Computed values

compound & symmetry & system & method & magnetic moment [μB/atom] \\
\hline
TiCoNiAl & P4mm, tetragonal & - & PW91 & 0.2 \\
CoTiO₃ & R3̄, rhombohedral & - & DFT-PBE & 0.6 \\
Co₂Si & P6̄2m, hexagonal & lattice parameters set to Pt₂Si values & DFT-PBEsol & 0.7 \\
CaMn₂B₂O₆ & I4/mcm, tetragonal & - & PBE+U & 0.0 \\